Task: estimate the r²SCAN+rVV10 result for Ag5F13Ti2 [C2/m, monoclinic] (under biaxial strain of +1% in the (001) plane).
Answer: calculated band gap 2.1 eV

Task: estimate the PET-OMat-S (machine-learned potential) result for WMoN [Imma] (+1.5% shear strain between [100] and [001]).
Answer: energy relative to the unstrained cell 1.156 meV/atom and shear stress 1.906 GPa

Q: What does HSE give for CrTaO4 [Cmmm] (-2% biaxial strain in the (001) plane)?
A: The largest spin moment on one atom is 2.870 μB.

Task: estimate the PET-OMAD-S (machine-learned potential) result for Sn2Si5Ge7 [Imm2] (Imm2 order with 29% unlike pairs) (remark: without LO-TO splitting).
Answer: highest zone-center phonon 388 cm-1

Task: estimate the GGA-PBEsol result for zinc-blende cadmium(II) sulfide [F-43m, cubic].
Answer: lattice constant a 5.833 Å, density 4.836 g/cm³, mean distance to the nearest neighbour 2.526 Å, shortest distance from S to its first shell of neighbours 2.526 Å and longest distance from S to its first shell of neighbours 2.526 Å
Experiment gives it a = 5.82 Å (cubic, X-ray diffraction) and a density of 4.82 g/cm³ (cubic).

Q: What does rSCAN give for GeRuSe4 [Cmmm, orthorhombic] (at 0.5 gigapascals)?
A: The density of states within about 0.2 eV of the Fermi level is 0.739 states/eV per atom.

Task: estimate the GGA-PBEsol result for CNVW [P3m1, trigonal].
Answer: volume 9 Å³/atom

Q: What does LDA give for an isolated sheet of BrNZn2 (in-plane εxx = εyy = +2%)?
A: The lowest optical phonon at the zone centre (negative if imaginary) is 75.50 cm⁻¹.

Q: What does r²SCAN give for Ge5N8Sn [Pm, monoclinic] (under biaxial strain of -1% in the (100) plane) (remark: doubtful)?
A: The hole mass (harmonic mean over directions) is 3.732 m_e.

Q: What does LDA give for BiFeO3 [Pm-3m, cubic]?
A: The density of states within about 0.2 eV of the Fermi level is 0.520 states/eV per atom, the spin polarisation near the Fermi level is -56.57 % and the largest spin moment on one atom is 2.476 μB.
In experiments on BiFeO3 (perovskite, R3c), the ordered moment is 3.7 μB (for Fe, neutron diffraction).

Q: What does vdW-DF-C09 give for MoN8Nb7 [Pmmm, orthorhombic]?
A: The volume is 11 Å³/atom.

Task: estimate the PET-OMat-S (machine-learned potential) result for CoInNiZr2 [Cmmm, orthorhombic] (under biaxial strain of -1.5% in the (001) plane).
Answer: energy relative to the unstrained cell 4.180 meV/atom and mean in-plane stress, positive in tension -2.683 GPa

Task: estimate the GGA-PBEsol result for CoFe [P-6m2, hexagonal] (-1% [0001] uniaxial strain) (remark: doubtful).
Answer: density of states within about 0.2 eV of the Fermi level 1.729 states/eV per atom, mean Fermi velocity 2.536 10⁵ m/s, energy relative to the unstrained cell 1.508 meV/atom and uniaxial stress, positive in tension -5.346 GPa

Task: estimate the GGA-PBEsol result for Co9IrRh2 [P-62m, hexagonal] (remark: doubtful: the average over energy may be far from the value at the Fermi level itself, and can even change the other way).
Answer: density of states within about 0.4 eV of the Fermi level 1.141 states/eV per atom

Task: estimate the GGA-PBE result for Au2GeK2Se4 [Fddd, orthorhombic] (same cell size and shape as K2Ag2GeSe4).
Answer: calculated smallest direct gap 0.915 eV

Q: What does GGA-PBE give for Cl3Cs2HfI3 [R3m, rhombohedral]?
A: The formation energy is -1.9 eV/atom.